Computed values

Q: What does HSE06 give for V$_{\mathrm{Lu}}$ in Na$_{2}$LuMoO$_{8}$P (Ibca) (remark: further charges may be stable)?
A: The charge-state transition level (+1/+2) referenced to the VBM is 0.85 eV, the charge-state transition level (+1/+2) under the CBM is 4.86 eV, the charge-state transition level (-3/+1) referenced to the VBM is 2.05 eV and the charge-state transition level (-3/+1) under the CBM is 3.66 eV.

Task: estimate the HSE06 result for Bi on Nb's site in SrBi2Nb2O9 (Cmc21).
Answer: charge-state transition level (-2/0) referenced to the VBM 2.07 eV and charge-state transition level (-2/0) under the CBM 1.57 eV

Task: estimate the r2SCAN with HSE06 band edges result for Al$_{\mathrm{Zn}}$ in AlZnAsSe (R3m).
Answer: charge-state transition level (0/+1) referenced to the VBM 2.40 eV and charge-state transition level (0/+1) under the CBM 0.02 eV

Task: estimate the r2SCAN with HSE06 band edges result for Sn vacancy in Au3SnP7 (P21/m) (remark: further charges may be stable).
Answer: charge-state transition level (-1/0) referenced to the VBM 0.02 eV, charge-state transition level (-1/0) under the CBM 0.46 eV, charge-state transition level (-2/-1) referenced to the VBM 0.07 eV, charge-state transition level (-2/-1) under the CBM 0.41 eV, charge-state transition level (-3/-2) referenced to the VBM 0.18 eV and charge-state transition level (-3/-2) under the CBM 0.29 eV

Task: estimate the r2SCAN with HSE06 band edges result for Cu$_{\mathrm{i}}$ in Be$_{2}$C (beryllium carbide) (Fm$\bar{3}$m).
Answer: charge-state transition level (0/+1) referenced to the VBM 1.89 eV and charge-state transition level (0/+1) under the CBM 0.02 eV

Task: estimate the HSE06 result for a nearest-neighbor Ca$_{\mathrm{Ga}}$–Ca$_{\mathrm{Ga}}$ pair in wurtzite gallium nitride.
Answer: charge-state transition level (-2/-1) referenced to the VBM 1.25 eV and charge-state transition level (-2/-1) under the CBM 1.95 eV

Q: What does HSE06 give for V$_{\mathrm{Ru}}$ in bismuth ruthenium selenide BiRuSe (P2$_{1}$/c) (remark: further charges may be stable)?
A: The charge-state transition level (0/+1) referenced to the VBM is 0.39 eV, the charge-state transition level (0/+1) under the CBM is 0.56 eV, the charge-state transition level (-1/0) referenced to the VBM is 0.47 eV, the charge-state transition level (-1/0) under the CBM is 0.47 eV, the charge-state transition level (-2/-1) referenced to the VBM is 0.58 eV and the charge-state transition level (-2/-1) under the CBM is 0.36 eV.

Task: estimate the HSE06 result for Al$_{\mathrm{Be}}$ in zinc beryllium telluride ZnBeTe$_{2}$ (Pmn2$_{1}$).
Answer: charge-state transition level (-1/+1) referenced to the VBM 1.93 eV and charge-state transition level (-1/+1) under the CBM 0.64 eV

Q: What does HSE06 give for a nearest-neighbor Mg$_{\mathrm{Si}}$–V$_{\mathrm{N}}$ pair in beta-silicon nitride (P6$_{3}$/m)?
A: The charge-state transition level (-1/+1) referenced to the VBM is 1.31 eV, the charge-state transition level (-1/+1) under the CBM is 4.47 eV, the charge-state transition level (-2/-1) referenced to the VBM is 4.35 eV, the charge-state transition level (-2/-1) under the CBM is 1.43 eV, the charge-state transition level (-3/-2) referenced to the VBM is 4.89 eV and the charge-state transition level (-3/-2) under the CBM is 0.88 eV.

Task: estimate the r2SCAN with HSE06 band edges result for Al$_{\mathrm{Sn}}$ in SrSnO$_{3}$ (strontium stannate) (Cmcm) (remark: further charges may be stable).
Answer: charge-state transition level (-1/0) referenced to the VBM 1.70 eV and charge-state transition level (-1/0) under the CBM 2.43 eV

Task: estimate the r2SCAN with HSE06 band edges result for F$_{\mathrm{i}}$ in CsBiF$_{6}$ (cesium hexafluorobismuthate) (R$\bar{3}$).
Answer: charge-state transition level (0/+1) referenced to the VBM 1.46 eV, charge-state transition level (0/+1) under the CBM 3.93 eV, charge-state transition level (-1/0) referenced to the VBM 3.23 eV and charge-state transition level (-1/0) under the CBM 2.17 eV

Task: estimate the r²SCAN result for a nearest-neighbor Ti$_{\mathrm{Zr}}$–V$_{\mathrm{Zr}}$ pair in monoclinic zirconia (remark: some electrons of Ti_Zr–v_Zr(-5) may be the host's own; Ti_Zr–v_Zr(-5) may not be converged; Ti_Zr–v_Zr can rearrange into a lower defect).
Answer: charge-state transition level (-5/-4) referenced to the VBM 4.28 eV

Q: What does DD-RSH-CAM give for Cl$_{\mathrm{O}}$ in parawollastonite (calcium metasilicate) (P2$_{1}$/c) (site 4e at 0.24 0.63 0.01)?
A: The charge-state transition level (-1/+1) referenced to the VBM is 6.81 eV and the charge-state transition level (-1/+1) under the CBM is 2.31 eV.

Q: What does HSE06 give for Zn$_{\mathrm{Cu}}$ in magnesium copper arsenide MgCuAs (P4/nmm) (remark: further charges may be stable)?
A: The charge-state transition level (0/+1) referenced to the VBM is 0.22 eV and the charge-state transition level (0/+1) under the CBM is 0.01 eV.

Q: What does r2SCAN with HSE06 band edges give for a Li self-interstitial in Li₃SmSb₂ (P3̄m1, No. 164) (remark: 4f levels left out)?
A: The charge-state transition level (0/+1) referenced to the VBM is 0.07 eV and the charge-state transition level (0/+1) under the CBM is 0.00 eV.

Q: What does DD-RSH-CAM give for S on Al's site in BaAl4S7 (Pmn21) (site 4b at 0.25 0.18 0.42) (remark: further charges may be stable)?
A: The charge-state transition level (-1/0) referenced to the VBM is 1.76 eV, the charge-state transition level (-1/0) under the CBM is 3.16 eV, the charge-state transition level (-3/-1) referenced to the VBM is 2.93 eV and the charge-state transition level (-3/-1) under the CBM is 2.00 eV.

Task: estimate the HSE06 result for Ge$_{\mathrm{P}}$ in CuBaSi$_{2}$P$_{3}$ (P2$_{1}$/m) (site 4f at 0.38 0.55 0.25).
Answer: charge-state transition level (-1/0) referenced to the VBM 0.41 eV and charge-state transition level (-1/0) under the CBM 0.72 eV

Q: What does DD-RSH-CAM give for H$_{\mathrm{i}}$ in GeSi$_{2}$O$_{6}$ (C2/c)?
A: The charge-state transition level (-1/+1) referenced to the VBM is 6.76 eV and the charge-state transition level (-1/+1) under the CBM is 3.08 eV.

Task: estimate the PBE0 result for C on N's site next to Ga on Al's site in wurtzite AlN (P63mc).
Answer: charge-state transition level (0/+1) referenced to the VBM 1.07 eV and charge-state transition level (-1/0) referenced to the VBM 2.03 eV

Q: What does r2SCAN with HSE06 band edges give for O$_{\mathrm{i}}$ in tetragonal lanthanum vanadate (I4$_{1}$/amd)?
A: The charge-state transition level (0/+1) referenced to the VBM is 0.95 eV, the charge-state transition level (0/+1) under the CBM is 3.64 eV, the charge-state transition level (-2/0) referenced to the VBM is 3.36 eV and the charge-state transition level (-2/0) under the CBM is 1.23 eV.

Q: What does r²SCAN give for a nearest-neighbor Al$_{\mathrm{Hf}}$–H$_{\mathrm{i}}$ pair in ferroelectric orthorhombic hafnium oxide?
A: The charge-state transition level (-2/0) referenced to the VBM is 3.64 eV.

Task: estimate the r2SCAN+rVV10 with HSE06 band edges result for F$_{\mathrm{Se}}$ in mercury cadmium selenide HgCd$_{3}$Se$_{4}$ (Pmn2$_{1}$) (site 4b at 0.25 0.67 0.63).
Answer: charge-state transition level (0/+1) referenced to the VBM 1.13 eV, charge-state transition level (0/+1) under the CBM 0.01 eV, charge-state transition level (-1/0) referenced to the VBM 1.13 eV and charge-state transition level (-1/0) under the CBM 0.01 eV

Task: estimate the r2SCAN+rVV10 with HSE06 band edges result for H$_{\mathrm{i}}$ in monoclinic arsenic triselenide (P2$_{1}$/c).
Answer: charge-state transition level (-1/+1) referenced to the VBM 1.07 eV and charge-state transition level (-1/+1) under the CBM 0.93 eV

Task: estimate the HSE06 result for interstitial Ag in β-AgVO3 (Cm) (remark: further charges may be stable).
Answer: charge-state transition level (0/+1) referenced to the VBM 2.22 eV and charge-state transition level (0/+1) under the CBM 0.63 eV

Task: estimate the r2SCAN with HSE06 band edges result for S$_{\mathrm{i}}$ in PtS (platinum(II) sulfide) (P4$_{2}$/m).
Answer: charge-state transition level (+2/+3) referenced to the VBM 0.21 eV, charge-state transition level (+2/+3) under the CBM 1.04 eV, charge-state transition level (+1/+2) referenced to the VBM 0.22 eV, charge-state transition level (+1/+2) under the CBM 1.03 eV, charge-state transition level (0/+1) referenced to the VBM 0.85 eV and charge-state transition level (0/+1) under the CBM 0.40 eV

Task: estimate the r2SCAN with HSE06 band edges result for N$_{\mathrm{Te}}$ in Be$_{2}$TeS (I$\bar{4}$2d).
Answer: charge-state transition level (-1/0) referenced to the VBM 0.13 eV and charge-state transition level (-1/0) under the CBM 2.86 eV

Task: estimate the PBE0 result for a nearest-neighbor Si$_{\mathrm{Ga}}$–Zn$_{\mathrm{Ga}}$ pair in InGaZnO$_{4}$ (IGZO) (P2/m) (an ordered alloy).
Answer: charge-state transition level (0/+1) referenced to the VBM 0.68 eV

Task: estimate the HSE06 result for S$_{\mathrm{In}}$ in In$_{2}$GeS$_{4}$ (Pnma) (site 4c at 0.07 0.25 0.1).
Answer: charge-state transition level (-1/+1) referenced to the VBM 0.56 eV and charge-state transition level (-1/+1) under the CBM 0.74 eV

Q: What does r2SCAN+rVV10 with HSE06 band edges give for Co$_{\mathrm{Li}}$ in lithium thallium titanium sulfide Li$_{3}$TlTiS$_{4}$ (P$\bar{4}$3m) (remark: further charges may be stable)?
A: The charge-state transition level (0/+1) referenced to the VBM is 1.88 eV, the charge-state transition level (0/+1) under the CBM is 1.72 eV, the charge-state transition level (-1/0) referenced to the VBM is 3.41 eV and the charge-state transition level (-1/0) under the CBM is 0.19 eV.

Task: estimate the r2SCAN with HSE06 band edges result for H$_{\mathrm{i}}$ in sillenite Bi$_{12}$GeO$_{20}$.
Answer: charge-state transition level (-1/+1) referenced to the VBM 2.90 eV and charge-state transition level (-1/+1) under the CBM 0.73 eV

Task: estimate the r2SCAN+rVV10 with HSE06 band edges result for Se$_{\mathrm{i}}$ in rock-salt strontium selenide (Fm$\bar{3}$m).
Answer: charge-state transition level (+1/+2) referenced to the VBM 0.15 eV, charge-state transition level (+1/+2) under the CBM 2.91 eV, charge-state transition level (0/+1) referenced to the VBM 0.36 eV, charge-state transition level (0/+1) under the CBM 2.70 eV, charge-state transition level (-2/0) referenced to the VBM 2.98 eV and charge-state transition level (-2/0) under the CBM 0.09 eV

Q: What does r2SCAN with HSE06 band edges give for As$_{\mathrm{i}}$ in CuPt-ordered AlGaAs$_{2}$ (R3m) (remark: further charges may be stable)?
A: The charge-state transition level (+1/+3) referenced to the VBM is 0.08 eV, the charge-state transition level (+1/+3) under the CBM is 1.63 eV, the charge-state transition level (-1/0) referenced to the VBM is 0.83 eV and the charge-state transition level (-1/0) under the CBM is 0.88 eV.